First-principles data

BaLuGe4N7 (P63mc) / HSE / calculated energy gap 3.0 eV
LaTaSe3 (C2/m) / HSE / calculated energy gap 0.0 eV
K2NiRh2Se6 (C2/m) / r²SCAN / calculated energy gap 0.7 eV
Ba4PdPtCl2 (P2/m) / HSE / calculated energy gap 0.0 eV
C24H12B2N4S4 (P-1) / HSE / calculated energy gap 1.1 eV
La4IrAsTe2 (P2/m) / r²SCAN+rVV10 / calculated energy gap 0.0 eV
ZnNiOS (P6_3mc) / HSE / calculated energy gap 2.8 eV
CaLa5P6 (C2/m) / r²SCAN+rVV10 / calculated energy gap 0.0 eV
Rb3HSe2O8 (C2/c) / HSE / calculated energy gap 6.0 eV
Mg5PdIn6 (Immm) / r²SCAN / calculated energy gap 0.0 eV
C11H8ClN5O7 (P-1) / HSE / calculated energy gap 2.5 eV
RbCoFeCl6 (C2) / HSE / calculated energy gap 2.8 eV
Mg6CoMnO8 (P4/mmm) / r²SCAN+U / calculated energy gap 2.4 eV
Rb5SiAs3 (Pnma) / HSE / calculated energy gap 1.2 eV
BaHgNpBr6 (P312) / HSE / calculated energy gap 1.1 eV
FrAg3S2 (P-3m1) / HSE / calculated energy gap 2.9 eV